Calculated properties

ordered Zr<sub>0.5</sub>Ti<sub>0.5</sub>Cl<sub>4</sub> in P2 by PBE0 -> computed smallest direct gap 4.541 eV
Bi<sub>2</sub>Mg<sub>4</sub>O<sub>9</sub> in P-3c1 by HSE06 -> computed smallest direct gap 2.553 eV
Ga<sub>3</sub>In<sub>2</sub>N<sub>6</sub>Y in P3m1, -0.75% biaxial strain in the (0001) plane by HSE06@PBE -> computed smallest direct gap 1.613 eV
AlGaInP<sub>3</sub> in P3m1, +3% biaxial strain in the (0001) plane by HSEsol -> computed smallest direct gap 1.574 eV